DFT results

Formula & Case & Functional & Remark & Result \\
\hline
amorphous InGaZnO4 with a surface OH density of 6.9 nm⁻² & C atom (bonded to 2 O and C) of intact adsorbed acetic acid, adsorbate coverage of 0.86 per nm² & PBEsol ΔSCF on r2SCAN+rVV10 geometries & not checked against measurements; one small patch, and a learned potential made the glass; the surface is metastable, as it has a lower form; less sure, as electrons probably drifted into a level that the hole pulls down & C 1s binding energy shift relative to C bonded to 2 O and C in gas-phase AcOH -1.33 eV \\
clean Ru(0001) surface & C atom (in C8H10ORu; bonded to 2 H, C and Ru) of reacted RuCpEt(CO)2 (split into C8H10ORu (on Ru) and CO (on Ru)), adsorbate coverage of 0.99 per nm² & r2SCAN ΔSCF on r2SCAN+rVV10 geometries & not checked against measurements; other products may be lower & core-level C 1s binding-energy shift (relative to C bonded to 2 H, C and Ru in gaseous RuCpEt(CO)2, after adding the adsorbate-free surface's work function) -1.08 eV; initial-state part of the C 1s shift (relative to C bonded to 2 H, C and Ru in gaseous RuCpEt(CO)2, after adding the adsorbate-free surface's work function) 1.47 eV; final-state (screening) part of the C 1s shift (relative to C bonded to 2 H, C and Ru in gaseous RuCpEt(CO)2, after adding the adsorbate-free surface's work function) -2.55 eV \\
hydroxylated α-Al2O3(0001), with 15.3 bridging OH per nm² & C atom (in C3H8HfN; bonded to 3 H and C) of the adsorbed product of the step O-H* + (O)2Hf(NEtMe)2* → (O)3Hf(NEtMe)* + HNEtMe (earlier: Hf(NEtMe)4 binds at O-H and loses NEtMe as HNEtMe, then the grafted group loses NEtMe as HNEtMe to another O-H), coverage 0.73 per nm² & PBEsol ΔSCF on r2SCAN+rVV10 geometries & not checked against measurements; the product may have lower forms & carbon 1s core-electron binding energy shift (ΔCEBE) from the C site with 3 H and one C as bonded neighbours in an isolated TEMAH molecule -1.05 eV \\
(110) surface of molybdenum with a 2×1 superstructure of oxygen in threefold hollows at half-monolayer coverage & C atom (in C2H5O; bonded to 3 H and C) of reacted Si(OEt)4 (split into C6H15O3Si (on Mo and O) and C2H5O (on Mo)), adsorbate coverage of 0.89 per nm² & r2SCAN ΔSCF on r2SCAN+rVV10 geometries & not checked against measurements; other products may be lower & core-level C 1s binding-energy shift (relative to C bonded to 3 H and C in gaseous Si(OEt)4, after adding the adsorbate-free surface's work function) -0.41 eV; initial-state part of the C 1s shift (relative to C bonded to 3 H and C in gaseous Si(OEt)4, after adding the adsorbate-free surface's work function) 1.36 eV; final-state (screening) part of the C 1s shift (relative to C bonded to 3 H and C in gaseous Si(OEt)4, after adding the adsorbate-free surface's work function) -1.77 eV \\
amorphous HfO2 with a surface OH density of 6.7 nm⁻² & C atom (bonded to 2 H and 2 C; one of 2 alike) of intact adsorbed BuOH, adsorbate coverage of 0.84 per nm² & HSE06 ΔSCF on r2SCAN+rVV10 geometries & not checked against measurements; one small patch, and a learned potential made the glass & core-level C 1s binding-energy shift (relative to C bonded to 2 H and 2 C in gaseous BuOH, 1.52 and 1.52 Å from its heavy neighbours) -0.75 eV \\
amorphous SiO2 after drying, with 1.4 free OH/nm² and exposed, strained Si centers & C atom (in CH3; bonded to 3 H, and to Si of the surface) of reacted GaMe3 (split into C2H6Ga (on O) and CH3 (on Si)), adsorbate coverage of 0.69 per nm² & HSE06 ΔSCF on r2SCAN+rVV10 geometries & not checked against measurements; one small patch, and a learned potential made the glass; the surface is metastable, as it has a lower form; other products may be lower & C 1s binding energy shift with respect to C bound to 3 H and one Ga in gaseous trimethylgallium 0.74 eV \\
0.25 ML O(fcc)/Ir(111)-(2×2) & C atom (bonded to H, 2 C and Pt, and to Ir of the surface) of intact adsorbed Pt(MeCp)Me3, adsorbate coverage of 0.98 per nm² & PBEsol ΔSCF on r2SCAN+rVV10 geometries & not checked against measurements & core-level C 1s binding-energy shift (relative to C bonded to H, 2 C and Pt in gaseous Pt(MeCp)Me3, 1.41, 1.43 and 2.33 Å from its heavy neighbours, after adding the adsorbate-free surface's work function) -0.14 eV \\
clean (100) surface of silicon with p(2×2) ordering of buckled dimers & C atom (bonded to 3 H and N; one of 6 alike) of intact adsorbed ZrCp(NMe2)3, adsorbate coverage of 0.85 per nm² & r2SCAN ΔSCF on r2SCAN+rVV10 geometries & not checked against measurements; partly dissociated, with a bond stretched by over 18% & C 1s binding energy shift with respect to C bound to 3 H and one N in gas-phase CpZr(NMe2)3 0.47 eV; initial-state part of the C 1s shift (relative to C bonded to 3 H and N in gaseous ZrCp(NMe2)3) 1.79 eV; final-state (screening) part of the C 1s shift (relative to C bonded to 3 H and N in gaseous ZrCp(NMe2)3) -1.32 eV \\
clean (001) face of TiSi2 in the C54 structure & C atom (bonded to 3 H and N; one of 3 alike) of intact adsorbed NMe3, adsorbate coverage of 0.64 per nm² & r2SCAN ΔSCF on r2SCAN+rVV10 geometries & not checked against measurements; the thin slab distorts; the surface is metastable, as it has a lower form & core-level C 1s binding-energy shift (relative to C bonded to 3 H and N in gaseous NMe3, after adding the adsorbate-free surface's work function) -1.19 eV; initial-state part of the C 1s shift (relative to C bonded to 3 H and N in gaseous NMe3, after adding the adsorbate-free surface's work function) 0.96 eV; final-state (screening) part of the C 1s shift (relative to C bonded to 3 H and N in gaseous NMe3, after adding the adsorbate-free surface's work function) -2.15 eV \\